Simulation summary

pristine TiN(100), surface Ti atom (bonded to 5 N, and to I of the adsorbate; level with the adsorbate-free surface's top heavy atom) beside reacted HI (split into I (on Ti) and H (on Ti)), adsorbed at a surface density of 0.86 × 10¹⁴ per cm² by PBEsol ΔSCF on r2SCAN+rVV10 geometries (remark: its lab check passed, but had no case like this; other products may be lower) -> Ti 2p3/2 CLS relative to the substrate component 0.27 eV
bare, unpassivated (101) surface of the anatase polymorph of TiO₂, surface Ti atom (bonded to 5 O, and to Cl of the adsorbate; 0.8 Å below the adsorbate-free surface's top heavy atom; one of 3 alike) beside intact adsorbed HfCl4, adsorbed at a surface density of 0.86 × 10¹⁴ per cm² by r2SCAN ΔSCF on r2SCAN+rVV10 geometries (remark: its lab check passed, but had no case like this; less sure, as electrons probably drifted into a level that the hole pulls down; less sure for a transition metal in a compound) -> Ti 2p3/2 CLS relative to the substrate component -0.02 eV, Ti 2p3/2 final-state shift vs. the substrate line -0.01 eV
TiSi₂(001) (Strukturbericht C54, clean surface), surface Ti atom (bonded to 8 Si, and to F of the adsorbate; 0.1 Å above the adsorbate-free surface's top heavy atom) beside reacted SiMe3F (split into C3H9Si (on Si and Ti) and F (on Ti)), adsorbed at a surface density of 0.64 × 10¹⁴ per cm² by RPBE ΔSCF on r2SCAN+rVV10 geometries (remark: its lab check passed, but had no case like this; the thin slab distorts; the surface is metastable, as it has a lower form; other products may be lower) -> Ti 2p3/2 CLS relative to the substrate component 1.08 eV
adsorbate-free Pt (111) facet, Ti atom (in Cl2Ti; bonded to 2 Cl, and to 4 Pt of the surface) of the adsorbed product of the step TiCl3* → TiCl2* + Cl* (earlier: TiCl4 dissociates at its bond to Cl), adsorbed at a surface density of 0.94 × 10¹⁴ per cm² by PBEsol ΔSCF on r2SCAN+rVV10 geometries (remark: not checked against measurements; the program warned about the relaxation's electronic state; the product may have lower forms; less sure for a transition metal in a compound) -> XPS chemical shift of Ti 2p3/2 vs. Ti bonded to 4 Cl in TiCl₄(g) (adsorbate-free surface work function added) -3.67 eV